formula, space group, case, method, remark, result, measured
CdZn2STe2, I-4m2, -1.5% uniaxial strain along [001], hybrid DFT (HSE06), -, computed lowest direct band-gap energy E_dir 1.757 eV; strain energy per atom 0.723 meV per atom; uniaxial stress (tension positive) -0.548 GPa, -
Cr5FeIr2N2, No. 139, -, PET-OMat-S (machine-learned potential), -, ΘD (elastic) 506.4 K, -
TiMg2, P6/mmm, -, hybrid DFT (HSE06), -, G_VRH 41.95 GPa; Young's modulus (Voigt–Reuss–Hill average) 103.1 GPa; elastic constant C11 124.4 GPa; elastic constant C12 33.51 GPa; elastic constant C13 31.73 GPa; elastic constant C33 126.3 GPa, -
HfNbN2, Pmm2, -, DFT-PBEsol, -, Poisson's ratio (Voigt–Reuss–Hill average) 0.240; vL (polycrystal) 6.923 km/s; S-wave velocity of the polycrystalline material 4.048 km/s; ΘD (elastic) 598.1 K, -
MgCdZn3O5, Imm2, -, DFT (LDA), -, formation energy -1.81 eV/atom, -
FLaLuNSe, No. 12, -, BLYP, doubtful: it includes the strain energy of another functional's geometry, enthalpy of mixing ΔH_mix from the C2/m end members La2NSeF and Lu2NSeF 42.56 meV per atom, -
orthorhombic magnesium silicon nitride, -, +0.8% biaxial strain parallel to (001), PET-OMAD-S (machine-learned potential), -, volume 10.8 Å³ per atom, -
In4SSe3, No. 160, "biaxially strained by +2% in the (0001) plane, cell otherwise fixed", HSE06+D3(BJ), -, computed bandgap 0.94 eV, -
Ga4InP2Sb3, No. 119, -, DFT (r2SCAN), -, computed lowest direct band-gap energy E_dir 0.326 eV, -
B33 PdZr, -, -, PET-OMAD-S (machine-learned potential), -, G_VRH 32.91 GPa; Young's modulus (Voigt–Reuss–Hill average) 91.29 GPa; Poisson's ratio (Voigt–Reuss–Hill average) 0.387; vL (polycrystal) 4.484 km/s; S-wave velocity of the polycrystalline material 1.926 km/s; ΘD (elastic) 245.0 K, -
Y2S3 (yttrium sulfide), No. 15, -, HISS+SOC, -, computed lowest direct band-gap energy E_dir 3.200 eV, "Y2S3 (monoclinic, P21/m): band gap = 2.58 eV"
WGe2 (tungsten digermanide), No. 139, -1% biaxial strain parallel to (001), hybrid DFT (HSE06), -, wavenumber of the lowest-lying optical phonon at the Brillouin zone centre (negative if imaginary) 177.7 cm⁻¹, -
NiAs-type titanium monosulfide, -, -, DFT (r2SCAN), -, density of states within about 0.2 eV of the Fermi energy 0.630 states/eV per atom; average vF 2.686 10⁵ m/s; Drude plasma energy ħω_p averaged over directions 3.319 eV; free-carrier plasma energy in the ab plane 3.314 eV; c-axis Drude plasma frequency 3.328 eV; directionally averaged resistivity–mean free path product 14.72 10⁻¹⁶ Ω m², -
InNaSe2, No. 164, "biaxially strained by -3% in the (0001) plane, cell otherwise fixed", HISS, -, computed lowest direct band-gap energy E_dir 2.690 eV, -
As2ClLuO4, No. 123, -, r2SCANh+SOC, -, computed bandgap 1.36 eV, -
KSrTi2O6, P4/mmm, -, SevenNet-0 (machine-learned potential), -, K0 160 GPa, -
Pb2SSnTe2, No. 156, +0.8% biaxial strain parallel to (0001), DFT (LDA), without LO-TO splitting, ω_max(Γ) 178 cm⁻¹, -
Cd4SSe2Te3Zn2, No. 1, -, DFT-PBEsol, -, computed bandgap 0.68 eV, -
F6LiPdRb, No. 149, -, DFT-PBEsol, doubtful, electron effective mass m* 6.14 m₀, -
Ta3In3Al2, P-62m, -, DFT-PBEsol, -, formation energy 0.11 eV/atom, -
A15 IrTi3, No. 223, -, DFT (LDA), -, formation energy -0.62 eV/atom, -
MoNNb, No. 129, -, optB88-vdW, -, computed bandgap 0.00 eV, -
C2Ti3Zr, No. 6, -, DFT (r2SCAN), -, density of states within about 0.2 eV of the Fermi energy 0.603 states/eV per atom; Drude plasma energy ħω_p averaged over directions 3.245 eV; directionally averaged resistivity–mean free path product 14.81 10⁻¹⁶ Ω m², -
CaO2V, No. 166, -, LAK, not the ground state, maximum local spin moment 2.592 μ_B, -